Computed values

the reaction Mo(PhEt)2(g) + 16 H2O2(g) → Mo(s) + 16 CO2(g) + 26 H2(g) (PhEt: ethylbenzene) was studied in optB88-vdW//rev-vdW-DF2 (remark: this method missed its lab check, putting depositions too far uphill), where its electronic energy change of the reaction, ΔE equals -40.64 eV, its Gibbs free energy change at 200 °C for gaseous reactants and products each at 1 bar equals -59.69 eV, its Gibbs free energy change at 300 °C for gaseous reactants and products each at 1 bar equals -62.64 eV and its Gibbs free energy change at 400 °C for gaseous reactants and products each at 1 bar equals -65.62 eV.